Simulation summary

4H-silicon carbide (P6$_3$mc), Pd on the C site, 4H, C h-site, charge state 0, isotropic average | r²SCAN + T-matrix and Boltzmann transport (remark: this method missed its lab check) | lattice thermal conductivity (LTC) with 1 × 10^17 defects/cm^3 at T = 300 K: 423 W/(m·K) | lattice thermal conductivity (LTC) with 1 × 10^18 defects/cm^3 at T = 300 K: 391 W/(m·K) | lattice thermal conductivity κ$_l$ (300 K, 1e19 defects/cm³): 291 W/(m·K) | lattice thermal conductivity at 300 K for a defect concentration of 1 × 10²⁰ cm⁻³: 137 W/(m·K)